DFT results

r2SCAN+rVV10, for the best-conducting or the mean polarisation predicts that YHfNi in Cmcm (wavelength: 633, thickness: 10) (remark: above a zero of ε1 at 1.33 eV that is too damped to count) has a lowest plasmon energy for the most conductive or the average polarisation of 14.33 eV.
r2SCAN, with independent particles gives Pd4SnSb3 in Imm2, #44 a film k at 365 nm of 2.35 and a refractive index n of the film at 365 nm of 1.85.
r2SCAN+U predicts that GaCrO3 in C2/c, #15 has a largest site-resolved magnetic moment of 2.44 Bohr magnetons, a volume magnetization μ_0M of 0.00 T and an energetic preference for ferromagnetism over the lowest-lying alternative ordering of -5 meV per magnetic atom.
DFT (r2SCAN) predicts that Cu2Ga2SeS3 in C2, #5 has a maximum directional lattice thermal conductivity at room temperature from the Boltzmann transport equation with r2SCAN of 9.80 W/(m K).
the bands' velocities (r2SCAN, with PBEsol's spin-orbit correction) predicts that Ta3Te2 in I4/mmm, #139 has an unscreened plasma frequency (r2SCAN, spin-orbit corrected where applicable) of 3.90 eV.
DFT-PBEsol gives TbCuAs2 in P4/nmm, #129 a bulk elastic modulus of 101 GPa.
hybrid DFT (HSE06) gives Hf2(CN2)N2 in P-3m1, #164 a BTE-calculated κ_latt in the direction of easiest heat flow at room temperature (DFT-HSE06) of 3.29 W/(m K).
r2SCAN, for the best-conducting or the mean polarisation gives MnCu8 in I4/mmm (remark: above a zero of ε1 at 4.57 eV that is too damped to count) a lowest plasmon energy for the most conductive or the average polarisation of 10.71 eV.